First-principles data

At the r2SCAN meta-GGA level, an O atom (bonded to 2 In and 1 Ga; 3.19 Å from the defect) at an O vacancy (charge +2; the missing O was bonded to 2 In and 2 Ga; nearest metals Ga at 2.2 Å, In at 2.6 Å, In at 2.7 Å, Ga at 2.7 Å and Ga at 3.4 Å) in amorphous In-Ga-O with In:Ga = 2:1 (remark: such values missed their lab check; a learned potential made the glass) shows a quadrupole coupling C_Q of ¹⁷O of 3.85 MHz and a field-gradient asymmetry η of 0.18.

At the CCSD(T)//ωB97X-D3(BJ) level, the Ru(O)H2⁺ (rearranged) + O + 2e⁻ channel in the electron ionization of gas-phase RuO2H2 (remark: not checked against measurements; a large triples correction) shows a thermochemical threshold energy at 0 K of 13.79 eV.

According to r2SCAN meta-GGA, vacancy-mediated migration of Sn in AlTiN2 (space group I4_1/amd) (atomically ordered alloy, impurity substituting for nitrogen and paired with a vacant nitrogen site) has a Bader charge of Sn (at the transition state) of -1.28 e, a magnetic moment of Sn (at the transition state) of 0.0 μB, a relaxation volume (at the transition state) of 29.3 Å³, a shortest Sn-N distance (at the transition state) of 2.19 Å, a shortest Sn-Al distance (at the transition state) of 2.34 Å and a shortest Sn-Ti distance (at the transition state) of 2.37 Å.

According to LAK on r2SCAN geometries, an O atom (bonded to 2 In and 1 Ga; 3.35 Å from the defect) at interstitial H (charge +1; as a hydroxyl; nearest metals In at 2.6 Å, In at 2.7 Å, Ga at 2.8 Å, In at 2.8 Å and Ga at 2.9 Å) in amorphous In-Ga-O with In:Ga = 1:1 (remark: such values missed their lab check; a learned potential made the glass) has a quadrupole coupling C_Q of ¹⁷O of 4.58 MHz.

According to harmonic transition-state theory on optB88-vdW//rev-vdW-DF2, the surface reaction SiBr3N(CH3)2(a) → SiBr2N(CH3)2(a) + Br(a) on the Si termination of hexagonal MoSi2(10-11) (remark: the same calculation in rev-vdW-DF2 missed its lab check on barriers; the surface itself rearranges; the saddle is mainly another motion than the bond's breaking) has a log10 of the backward rate constant in s⁻¹ (300 °C, per site at unit coverages) of -3.9.

At the r2SCAN+rVV10 with HSE06 band edges level, an O dopant on a Sb site (OSb) in AlSb (dopant-favourable growth limit, (Δμ_O, Δμ_Sb) = (-5.61, -0.48) eV with respect to the elements) (remark: not checked against measurements) shows a formation energy with Fermi level at valence band top (charge +1) of 3.15 eV, a formation energy with Fermi level at valence band top (charge 0) of 3.78 eV, a formation energy with Fermi level at valence band top (charge -1) of 4.47 eV, a formation energy with Fermi level at valence band top (charge -2) of 6.31 eV and a formation energy with Fermi level in mid gap of 3.59 eV.

According to ωB97M-V//ωB97X-D3(BJ), dissociative ionization of gaseous MoO2Cl(OH) to MoO2Cl⁺ + OH + 2e⁻ by electron impact (remark: not checked against measurements) has a thermochemical threshold energy at 0 K of 13.93 eV.

At the r2SCAN+rVV10 level, a single Mo adatom on one layer of pseudomorphic Au on W(110) (remark: the added element's arrangement is assumed) shows a distance to the nearest Au atom (at the easiest hop's saddle) of 2.70 Å, a height above the clean surface's outermost atom (at the easiest hop's saddle) of 2.24 Å, a Bader charge (at the easiest hop's saddle) of 0.58 e and a magnitude of its Hirshfeld spin moment (at the easiest hop's saddle) of 4.34 μB.

According to r2SCAN + T-matrix and Boltzmann transport, a H dopant on an As site (HAs) in InAs (q = +2, H displaced from the lattice site on relaxation, similar to a vacancy–interstitial complex, without phonon–carrier scattering) (remark: this method missed its lab check on dopants that give free carriers; the defect's scattering is probably a little low; the host's gap nearly or wholly closes in this functional) has a threshold defect concentration (lowering the lattice thermal conductivity at 300 K by 10%) of 1.9e+18 cm⁻³ and a threshold defect concentration (lowering the lattice thermal conductivity at 300 K by 50%) of 3.5e+19 cm⁻³.

According to transition-state theory on HSE06-D3(BJ)//r2SCAN+rVV10, tetrakis(dimethylamido)hafnium adsorbed on a full inhibitor layer of acetic acid (bound by AcOH + OH* → C2H3O2* + H2O; 4.1 per nm²) on amorphous TiO2 with 4.1 OH per nm² (1.46 nm² cell) (remark: not checked against measurements; one patch of a glass that a learned potential made; with estimated vibrations) has a log10 of the rate constant of molecular desorption in s⁻¹ (150 °C) of 11.2.

According to r2SCAN on HSE06 geometries, the vacancy–H complex (V_{Zn}–H_{i}) in ZnGaInO4 (space group P2/m) (Ga and Zn ordered in rows, charge 0, spin 1/2, about C1 symmetry, nucleus: O with 2 Ga at 1.86 to 2.11 Å and 2 Zn at 2.03 Å, 2.69 Å from the atom with the most spin) (remark: this charge is never the stable one; in a test radical the isotropic part was over 25% off the all-electron value) has an isotropic ¹⁷O hyperfine coupling a of -2.61 MHz and an axial ¹⁷O hyperfine coupling b (A∥ = a + 2b) of -7.67 MHz.

According to optB88-vdW//rev-vdW-DF2, the reaction MeCpH* → (MeCp)* + H* on Al/Sc-terminated Al3Sc(111) (MeCpH: 1-methylcyclopentadiene) (remark: the same calculation in rev-vdW-DF2 missed its lab check) has an activation barrier from the adsorbed reactant of 0.34 eV and an energy of the transition state relative to the gas-phase reactant of -0.90 eV.

At the optB88-vdW//rev-vdW-DF2 level, the reaction Rh(cod)(Cp)* + O* → Rh(cyclo[CCHCHCHCH])(cod)* + OH* on Rh(111) precovered with 5.1 O per nm² (1.57 nm² cell, cod: 1,5-cyclooctadiene) (remark: the same calculation in rev-vdW-DF2 missed its lab check on clean surfaces' barriers; the barrier may be too high, as the path starts above the reactants' lowest state; a lower path, on which other bonds change too, may exist; the clean surface's cell may differ in width) shows an energy of the transition state less that on the clean surface, both relative to the gas of 0.53 eV.

At the HSE06 on r2SCAN geometries level, an In atom (neighbours O at 2.09, 2.14, 2.16, 2.17, 2.25 and 2.30 Å; nearest metal Zn at 2.91 Å; 4.92 Å from the defect) at an O vacancy (charge +1; the missing O was bonded to 2 In and 1 Ga; nearest metals In at 2.0 Å, In at 2.1 Å, Ga at 2.8 Å, Zn at 3.7 Å and Ga at 3.8 Å) in amorphous In-Ga-Zn oxide (In:Ga:Zn = 2:1:1) (remark: a learned potential made the glass; this form is never the stable one in HSE06) shows a net s spin on the atom (in its PAW sphere) of 0.001 electrons, a net p spin on the atom (in its PAW sphere) of 0.001 electrons and a net d spin on the atom (in its PAW sphere) of 0.000 electrons.

According to LAK on r2SCAN geometries, a Zn atom (bonded to 4 O; 2.75 Å from the defect) at interstitial H (charge -1; as H on metal; nearest metals Zn at 1.6 Å, Zn at 1.7 Å, Zn at 2.7 Å, Zn at 2.8 Å and In at 2.8 Å) in amorphous In-Zn-O with In:Zn = 1:5 (remark: such values missed their lab check; a learned potential made the glass; usually not the lowest form at this charge) has a quadrupole coupling C_Q of ⁶⁷Zn of 21.4 MHz.

According to HSE06 on r2SCAN+rVV10 geometries, wurtzite-type Al0.75Sc0.25N substituted with zinc on 12.5% of the cation sites and compensating nitrogen vacancies on 4.17% of the nitrogen sites (zero stress, single Al30Sc12Zn6N46 SQS, lowest-energy unconstrained switching path found, 48 f.u. reversed) (remark: not checked against measurements) has a switching barrier of 52.8 meV per formula unit.

According to r2SCAN-D4//ωB97X-D3(BJ), the gas-phase abstraction pathway from NbF5 + SiH3 to NbF4 + SiH3F (remark: the same calculation in ωB97M-V missed its lab check on activation energies) has an activation enthalpy at 298 K (from separated reactants, doublet path) of -4.5 kJ/mol.

According to rev-vdW-DF2, Al(C2H5)F2(ads) on Al3Ta(110) with Al termination (remark: this method missed its lab check) has an adsorption energy (negative if bound) of -2.16 eV and a formation energy (against Al(s), CH4(g), HF(g) and H2(g)) of -3.42 eV.

At the RPBE-D3//r2SCAN+rVV10 level, pyrrole adsorbed on β-Si3N4(0001) with 6.0 NH2 and 6.0 NH per nm² (undissociated, 0.67 molecules/nm²) (remark: not checked against measurements) shows an adsorption energy (negative if bound) of -0.56 eV.

At the r2SCAN-D4//PBE0-D3(BJ) level, the gas-phase reaction TaCl5(thf) → TaCl5 + THF (thf: tetrahydrofuran) (remark: not checked against measurements) shows a bond dissociation enthalpy at 298 K of 96.7 kJ/mol.

According to scalar-relativistic r2SCAN, the yttrium–technetium neutral-atom pair in isolation (energetically most favorable electronic state identified) has an energy of the next electron configuration found above the lowest (1.8 Å apart) of 0.41 eV and an energy of the next electron configuration found above the lowest (2 Å apart) of 0.09 eV.

According to ωB97M-V//ωB97X-D3(BJ), the gas-phase dissociative electron attachment e⁻ + GaCl2(OPh) → GaCl2⁻ + OPh (remark: not checked against measurements) has a thermochemical threshold energy at 0 K of -0.24 eV.

According to r2SCAN+rVV10//rev-vdW-DF2, Co(CO)3(NO) on the mixed cobalt/silicon-terminated CoSi (100) surface (remark: the same calculation in rev-vdW-DF2 missed its lab check on binding energies; a pose with a barely broken bond is lower; some starts fell apart, so it may be short-lived; the slab's lower magnetic state isn't used) has a harmonic free energy of adsorption at 10 Pa (200 °C) of -0.86 eV, a harmonic free energy of adsorption at 10 Pa (300 °C) of -0.56 eV and a harmonic free energy of adsorption at 10 Pa (400 °C) of -0.26 eV.

According to LAK on r2SCAN geometries, an O atom (bonded to 3 In and 1 Zn at 2.09 to 2.23 Å) in amorphous mixed oxide of indium, gallium and zinc in the atomic proportions 3:1:1 (sample 4, generated by quenching, no defect introduced) (remark: such values missed their lab check; a learned potential made the glass) has a quadrupole coupling C_Q of ¹⁷O of 3.57 MHz.

According to transition-state theory on optB88-vdW//r2SCAN+rVV10, the reaction O-[C3H9Si]* + HfCp(NMe2)3 → O-Hf(C5H5)(NMe2)2* + [C3H9Si]NMe2 (HfCp(NMe2)3 = (cyclopentadienyl)tris(dimethylamido)hafnium) at a full inhibitor layer of (dimethylamino)trimethylsilane (bound by SiMe3(NMe2) + H* → SiC3H9* + C2H7N; 2.5 per nm²) on amorphous HfO2 surface with an OH density of 6.7 nm⁻² (1.19 nm² surface unit cell, gas-phase pressure of 10 Pa) (remark: not checked against measurements; a higher saddle may lie on the way; from a constrained structure, not a true saddle; one patch of a glass that a learned potential made; the true top may be higher; with estimated vibrations) has a log10 of the rate constant of the reaction from the adsorbed state in s⁻¹ (250 °C) of -17.5.

At the DFT (PBEsol) level, a substitutional Cu atom (CuAg) in Ag (remark: this method missed its lab check) shows a change in formation energy at a hydrostatic volume change of -1.5% of -55 meV, a change in formation energy at a hydrostatic volume change of +1.5% of 52 meV, a change in formation energy at -2% biaxial strain in the (111) plane of -93 meV, a change in formation energy at +2% biaxial strain in the (111) plane of 68 meV, a change in formation energy at -1% strain under uniaxial stress along [100] of -6 meV and a change in formation energy at +1% strain under uniaxial stress along [100] of 5 meV.

At the PBE0-D3(BJ) level, gaseous AsCl2(OH) shows a dipole moment of 0.76 D, a HOMO energy of -8.70 eV, a calculated HOMO-LUMO gap of 7.14 eV, a zero-point energy of 43.0 kJ/mol, a standard entropy at 298 K of 331 J/(mol K) and a harmonic wavenumber of the strongest infrared band of 381 cm-1.

According to DFT (PBEsol), wurtzite Al0.75Sc0.25N with Y on 8.33% of the cation sites ((0001) film at +3% biaxial strain, one quasi-random Al32Sc12Y4N48 cell, single domain) (remark: the same calculation in r2SCAN+rVV10 missed its lab check) has a piezoelectric constant d33,f of a clamped film (along its normal) of 25.61 pm/V.

According to HSE06 ΔSCF on r2SCAN geometries, the Mg–vacancy complex (MgGa–VN) in GaN (charge +2, atom: Ga with 3 N at 1.87 Å, 2.3 Å from the defect) (remark: such values missed their lab check, which had only other elements) has a core-level Ga 2p binding-energy shift (relative to the perfect crystal) of 1.77 eV.

At the HSE06 hybrid DFT level, polar orthorhombic (Pca21) ZrO2 with V on 12.5% of the cation sites and compensating vacancies on 3.12% of the cation sites (stress-free, one quasi-random Zr27V4O64 cell, single domain, axis 1 the long one and 3 along the polarization as counted from fluorite) (remark: not checked against measurements; the polar phase is strongly distorted) shows a piezoelectric constant d33,f of a clamped film (along c) of -7.54 pm/V.

At the r2SCAN+rVV10 level, the reaction As-As + H2O → As-OH + H-As of one molecule with one As-As bond in amorphous-phase As2Se3 (at one 2.55 Å bond picked as typical, with the attacked As bonded to 2 Se and 1 As, and the leaving As to 2 Se and 1 As at angles of 101° and 103° to the bond) (remark: not checked against measurements; a learned potential made the glass) shows an energy of the molecule beside the bond before it reacts (relative to the free gas and the empty glass) of -0.65 eV.

According to r2SCAN meta-GGA, the Se–Se complex (SeSi–SeSi) in Si (total magnetic moment 1 μB for q = +1 and 0 μB for q = 0) (remark: depends on the cell's size; such values missed their lab check) has a relaxation energy (charge +1, from the geometry of charge 0) of 0.01 eV, a Huang Rhys factor (charge +1, from the geometry of charge 0) of 0.56, an effective phonon energy (charge +1, along the +1/0 configuration coordinate) of 24 meV, a relaxation energy (charge 0, from the geometry of charge +1) of 0.01 eV, a Huang Rhys factor (charge 0, from the geometry of charge +1) of 0.54 and an effective phonon energy (charge 0, along the +1/0 configuration coordinate) of 23 meV.